Simulation summary

formula; symmetry; functional; onset of direct absorption at 1 per μm [eV]; computed onset above band gap [eV]; onset of direct absorption at 10 per μm [eV]; direct absorption at 589 nm [per μm]; efficiency of an ideal solar cell 0.5 μm thick by direct absorption [%]
C₈H₁₅N₅O₈; P1̄, No. 2; r2SCAN+rVV10 shifted to the HSE06 gap; 5.28; 0.49; 5.56; 0.00; 0.0
Li6HfTi2N6; P-3; r2SCAN shifted to the HSE06 gap; 3.35; 0.73; 3.36; 0.00; 1.5
NaCr₃O₈; C2/m, No. 12; r2SCAN+U shifted to the HSE06 gap; 3.24; 0.09; 3.36; 0.00; 2.5
C28H36N2; P-1; r2SCAN+rVV10 shifted to the HSE06 gap; 5.26; 0.03; 5.26; 0.00; 0.0
strontium metavanadate; C222, No. 21; r2SCAN shifted to the HSE06 gap; 4.48; 0.11; 4.70; 0.00; 0.0
Ba4Se3S; Cmmm; r2SCAN+rVV10 shifted to the HSE06 gap; 3.04; 0.19; 3.30; 0.00; 4.0
La₂O(CN₂)₂; C2/c, No. 15; r2SCAN shifted to the HSE06 gap; 4.77; 0.23; 5.09; 0.00; 0.0
CsFeTi₂O₆; C2/c, No. 15; r2SCAN+U shifted to the HSE06 gap; 4.09; 0.12; 4.36; 0.00; 0.0
Li3GdI2Br4; C2; r2SCAN+rVV10 shifted to the HSE06 gap; 4.48; 0.46; 5.70; 0.00; 0.0
Ra₂La₂Fe₄O₁₁; Cmmm, No. 65; r2SCAN+U shifted to the HSE06 gap; 3.61; 0.30; 3.79; 0.00; 0.7
Cm(NO₃)(SO₄)·3H₂O; P2₁/m, No. 11; r2SCAN+rVV10 shifted to the HSE06 gap; 5.18; 0.09; 6.79; 0.00; 0.0
C₆H₈N₆O₄; P1̄, No. 2; r2SCAN+rVV10 shifted to the HSE06 gap; 4.28; 0.04; 4.31; 0.00; 0.0
Cs₂RbMn₂F₇; I4/mmm, No. 139; r2SCAN+U shifted to the HSE06 gap; 6.52; 1.18; 7.64; 0.00; 0.0
Sr(OH)F; Pmn21; r2SCAN shifted to the HSE06 gap; 6.50; 0.05; 8.31; 0.00; 0.0
CsCl₅; C2/m, No. 12; r2SCAN+rVV10 shifted to the HSE06 gap; 3.75; 0.24; 3.85; 0.00; 0.4
C₁₅H₁₆O₂; P2₁, No. 4; r2SCAN+rVV10 shifted to the HSE06 gap; 5.08; 0.23; 6.55; 0.00; 0.0